Simulation summary

Rh(111)/Pca2_1-Hf0.5Zr0.5O2(111)/Rh(111) junction in short circuit, cation-ordered monodomain film of 6 cation layers, fcc Rh electrodes strained to the film lattice, sharp interfaces, P relative to cubic fluorite, layer index increasing along P; r²SCAN+rVV10 (remark: not checked against measurements); g(E_F) for cation layer 1: 0.050 per eV per cation; g(E_F) for cation layer 2: 0.0029 per eV per cation; g(E_F) for cation layer 3: 0.00014 per eV per cation; g(E_F) for cation layer 4: 0.00021 per eV per cation; g(E_F) for cation layer 5: 0.0043 per eV per cation; g(E_F) for cation layer 6: 0.078 per eV per cation
ferroelectric Pca2_1 Hf0.5Zr0.5O2(001) film sandwiched between W(110) electrodes under short-circuit conditions, 8 cation planes thick, ordered alloy, at +2% biaxial strain, bcc W strained to fit the film, abrupt single-domain model, polarization counted from cubic fluorite, planes counted from the interface that the polarization points away from; r²SCAN+rVV10 (remark: not checked against measurements); g(E_F) for cation layer 1: 0.12 per eV per cation; g(E_F) for cation layer 2: 0.0069 per eV per cation; g(E_F) for cation layer 3: 0.00038 per eV per cation; g(E_F) for cation layer 4: 3.7e-05 per eV per cation; g(E_F) for cation layer 5: 7.9e-05 per eV per cation; g(E_F) for cation layer 6: 0.00082 per eV per cation
TiN(001)/P4mm-BaTiO3(001)/TiN(001) capacitor under short-circuit boundary conditions, 16 cation planes thick, ending in TiO2 below and BaO above, rock-salt TiN strained to fit the film, abrupt single-domain model, polarized toward the top interface, planes counted from the interface that the polarization points away from; r²SCAN+rVV10 (remark: not checked against measurements; the electrode is strained by up to 6.1%); g(E_F) for cation layer 1: 0.23 per eV per cation; g(E_F) for cation layer 2: 0.0023 per eV per cation; g(E_F) for cation layer 3: 0.035 per eV per cation; g(E_F) for cation layer 4: 0.00056 per eV per cation; g(E_F) for cation layer 5: 0.040 per eV per cation; g(E_F) for cation layer 6: 0.00068 per eV per cation
ferroelectric t-KNbO3(001) (P4mm) between (001)-oriented gold plates with no voltage across them, 17 cation planes thick, ending in KO, fcc Au strained to fit the film, abrupt single-domain model, planes counted from the interface that the polarization points away from; r²SCAN+rVV10 (remark: not checked against measurements); g(E_F) for cation layer 1: 0.010 per eV per cation; g(E_F) for cation layer 2: 0.0096 per eV per cation; g(E_F) for cation layer 3: 0.00034 per eV per cation; g(E_F) for cation layer 4: 0.0014 per eV per cation; g(E_F) for cation layer 5: 5.6e-05 per eV per cation; g(E_F) for cation layer 6: 0.00021 per eV per cation